Q: What does DFT-HSE06 give for Cu2Ga2Te3S (C2)?
A: The calculated minimum direct energy gap is 1.48 eV, the calculated band gap with SOC is 1.32 eV and the calculated Eg^dir (with SOC) is 1.32 eV.

Q: What does DFT-HSE06 give for LiMg2OsH7 (P6_3/mmc)?
A: The calculated minimum direct energy gap is 4.58 eV, the calculated band gap with SOC is 4.44 eV and the calculated Eg^dir (with SOC) is 4.44 eV.

Q: What does DFT-HSE06 give for K3Na8Fe(NO3)2(SO4)6·6H2O (R-3)?
A: The calculated minimum direct energy gap is 3.77 eV.

Task: estimate the r2SCAN+rVV10 result for SrGa2Br6 (R3).
Answer: calculated minimum direct energy gap 3.61 eV

Task: estimate the DFT-HSE06 result for Cu2ZrTe3 (C2/m).
Answer: calculated minimum direct energy gap 0.52 eV, calculated band gap with SOC 0.18 eV and calculated Eg^dir (with SOC) 0.42 eV

Task: estimate the DFT-HSE06 result for (H3O)C2O2Cl3·5H2O (P-1).
Answer: calculated minimum direct energy gap 6.31 eV and calculated band gap with SOC 6.31 eV

Q: What does DFT-HSE06 give for Cu(O2)F (Pmn2_1)?
A: The calculated minimum direct energy gap is 1.24 eV.

Q: What does DFT-HSE06 give for CsNaSnBr6 (P312)?
A: The calculated minimum direct energy gap is 3.26 eV, the calculated band gap with SOC is 3.12 eV and the calculated Eg^dir (with SOC) is 3.13 eV.